Calculated properties

At the harmonic transition-state theory on rev-vdW-DF2 level, the reaction RuCl2(CO)3* + H* → RuCl(CO)3* + HCl* on Ru(0001) precovered with 9.8 H per nm² (1.02 nm² cell) (remark: this method missed its lab check on clean surfaces' barriers; the barrier may be too high, as the path starts above the reactants' lowest state; the barrier may be too low, as DFT didn't follow the whole path; DFT didn't follow the whole path; may be too fast, as any rise to the separated fragments isn't counted) shows a log10 of the forward rate constant in s⁻¹ at 200 °C, per site at unit coverages of -2.2, a log10 of the forward rate constant in s⁻¹ at 300 °C, per site at unit coverages of 0.5 and a log10 of the forward rate constant in s⁻¹ at 400 °C, per site at unit coverages of 2.4. According to r2SCAN meta-GGA, As substituting for Al in AlN (net spin 0 μB at charge +2 and 1 μB at charge +1) (remark: one charge is never the lowest (negative U); from an extrapolated curve; such barriers missed their lab check, and real ones can be far lower) has a classical electron capture barrier at charge +2 from the configuration coordinate diagram of 0.18 eV. According to LAK on r²SCAN geometries, an O atom (bonded to 3 Ga; 3.34 Å from the defect) at an O vacancy holding one H (charge +1; as H on metal; the missing O was bonded to 2 Ga and 1 Zn; nearest metals Ga at 1.6 Å, Zn at 2.3 Å, Ga at 2.8 Å, Ga at 2.8 Å and Ga at 3.2 Å) in a-GaZnO (Ga:Zn = 5:1) (remark: such values missed their lab check; a learned potential made the glass) has an oxygen-17 quadrupolar coupling C_Q of 5.18 MHz. At the B3LYP-D4/C-PCM with no outer waters level, [Co(C2H3O2)2(H2O)4]+ in water (octahedral, singlet, ligand bound by 2 carboxyl O; ligand, in any protonation state: acetate) shows a Co–O(carboxy) bond length, shortest of 1.886 Å, a length of the longest cobalt–carboxyl oxygen bond of 1.897 Å, a d_min(Co–OH2) of 1.905 Å and a maximum Co–O(water) bond length of 1.957 Å.